First-principles data

1. 4H-silicon carbide, Al$_\text{Si}$-F$_\text{i}$, Si_h site, net magnetic moment 0 μB at q = 0 and 1 μB at q = -1, not the lowest-energy form but a metastable one at q = 0: DD-r²SCAN (remark: a lower electronic state was found; one charge is never the lowest (negative U); one vibration describes it poorly; such values missed their lab check) HR factor, q = 0, starting at the q = -1 geometry 52, ħω_eff, charge state q = 0, along the 0/-1 configuration coordinate 34 meV, ħω_eff, charge state q = -1, along the 0/-1 configuration coordinate 43 meV